First-principles data

1. rhombohedral Li₂B (space group R-3m), constrained to the Mg₂B lattice: OFR2 (remark: doubtful: the cell isn't fully relaxed) electronic density of states near the Fermi level (within about 0.2 eV) 0.267 states/eV per atom
2. rock-salt ZrN (space group Fm-3m): revTPSS electronic density of states near the Fermi level (within about 0.2 eV) 0.331 states/eV per atom, ⟨v_F⟩ 10.23 10⁵ m/s
3. hexagonal BN, -0.75% [1-100] uniaxial strain: r²SCAN+rVV10 lattice parameter a 2.488 Å, D_calc 2.346 g/cm³, mean distance to the closest neighbouring atom 1.436 Å, min. B–1NN distance 1.436 Å, maximum first-shell bond length around boron 1.441 Å, mean transverse strain ε_trans 0.089 % [experimental value: unstrained BN (hexagonal B12, P63/mmc): a = 2.52, c = 6.7 Å; unstrained BN (layered, graphite-like, P63/mmc): density = 2.25 g/cm³]
4. orthorhombic C₂N₂ (space group Pbca): HSE06+D3 (remark: doubtful: two programs disagree under rVV10) lattice parameter a 6.105 Å